Calculated properties

[LAK] CuSnO2 (I4mm): density of electronic states g(E) within roughly 0.2 eV on either side of the Fermi level = 0.378 states/eV per atom, mean Fermi velocity ⟨vF⟩ = 2.388 10⁵ m/s, spin polarization P close to the Fermi level = -86.10 %
[PBEsol] CuAl₂ (P3̄m1, no. 164), constrained to the NiAl₂ lattice (remark: without LO-TO splitting): highest-frequency Γ mode without LO–TO splitting = 388 cm^-1
[PBE+D3(BJ)] Ga2TeS (P-6m2), +0.75% biaxial strain in the (0001) plane: mean atomic volume = 25.9 Å³ per atom
[PBE] C49 ZrSi₂, (001) plane strained biaxially by +3.6%: longest Zr bond length in the first coordination shell = 3.106 Å, strain perpendicular to the (001) plane = -1.882 %
[PBE] Ti10V3Ge (P63/mmc): mean atomic volume = 16.7 Å³ per atom
[LDA] LaBi₂FeO₆ (R3, no. 146): max. atomic spin moment ms = 3.848 μB
[PW91] Al3BiAs2O12 (C2) (remark: doubtful: it includes the strain energy of another functional's geometry): formation energy from the elements = -1.82 eV per atom
[r2SCAN+D3(BJ)-ATM] WMo3S8 (Cm), +1.5% uniaxial strain along [001]: softest optical mode frequency at q = 0 (negative if unstable) = 26.95 cm^-1
[PET-MAD-S 1.6 (machine-learned potential)] InGa₂AlAs₄ (R3m, no. 160): formation energy from the elements = -0.45 eV per atom
[r2SCAN] Pb3Zr2O7 (I4/mmm): mean atomic volume = 15.1 Å³ per atom
[PBE] ScGaO3 (C2/m), -1% uniaxial strain along [100]: electron effective mass m* = 0.45 m_e
[PET-MAD-S 1.6 (machine-learned potential)] Cs2AgSbBr6 (P4/mmm), P4/mmm order with 67% unlike pairs: energy per atom referenced to the Fm3̄m atomic arrangement = 16.44 meV per atom
[PBE] Al3SbPAs (P3m1): transverse sound velocity vt of the polycrystalline aggregate = 3.268 km/s, Debye characteristic temperature from elastic data = 371.2 K
[r2SCAN] HfGe₂Si₃N₈ (C2, no. 5) (remark: doubtful): hole effective mass (harmonic mean over directions) = 1.583 m_e
[EAM (force field)] Ti₂WAl₅ (Pmm2, no. 25), (001) plane strained biaxially by +2%: strain energy = 1.375 meV per atom, avg. in-plane stress (+ = tension) = 0.512 GPa
[PET-MAD-S 1.6 (machine-learned potential)] InBSb₂ (R3m, no. 160): bulk modulus = 53 GPa